crystal  symmetry  system  theory  remark  result
calcium oxide  Fm-3m  fully relaxed (110)[1-10] shear deformation  DFT-PBEsol  -  true shear stress at a shear strain of 1.4% 1.18 GPa; true shear stress at a shear strain of 3.5% 2.92 GPa; true shear stress at a shear strain of 7% 5.61 GPa; true shear stress at a shear strain of 10.5% 7.91 GPa
Cu on the Al site at the coincidence interface between IrAl(110) and O-terminated α-quartz SiO2(0001)  -  lowest-energy site, one solute atom per 1.27 nm², 10:6 surface unit cell match, twist angle 0°, SiO2 strain 1.4% and -0.6%  DFT-r2SCAN  an idealized interface, with no sites tried inside the SiO2; the partner has distorted; the host has moments that may be an artifact  r_min(Cu–Ir) measured from the solute 2.54 Å; r_min(Cu–Al) measured from the solute 2.69 Å; r_min(Cu–O) measured from the solute 3.45 Å; QTAIM charge of the Cu solute 0.17 e; volume of the Voronoi polyhedron around the Cu solute 17.4 Å3
amorphous In-Ga-Zn oxide (In:Ga:Zn = 2:1:1)  -  O atom (bonded to 2 In, 1 Ga and 1 Zn; 2.87 Å from the defect) at an O vacancy holding one H (charge -1; as H on metal; the missing O was bonded to 3 In and 1 Zn; nearest metals In at 1.8 Å, In at 2.1 Å, Zn at 2.2 Å, In at 2.3 Å and Ga at 3.2 Å)  HSE06 on r2SCAN geometries  such values missed their lab check; a learned potential made the glass; it may ionize in a larger cell; metals trap two of the electrons, and in HSE06 such forms are almost never as stable as charge +1  C_Q(¹⁷O) -3.64 MHz
cubic calcium fluoride  -  F self-interstitial paired with a Na dopant on a Ca site, minimum-energy configuration at every charge state  DFT-r2SCAN  not checked against measurements  charge-state +1 relaxation volume, Fermi level pinned to the valence band edge 14.2 Å3; relaxation volume of the defect with charge +1, electron chemical potential at the CBM 25.0 Å3